* O vacancy with added H and F near the interface of SiO2 on the polar faces of 4H-SiC, 0.9 Å into the amorphous SiO2 from interface 1, the Si face, (0001), of 4H-SiC against SiO2: DFT-HSE06 (remark: one site in one model) total spin magnetization in charge state +1 1 μ_B, highest Hirshfeld atomic spin density, on Si, q = +1 0.29 μ_B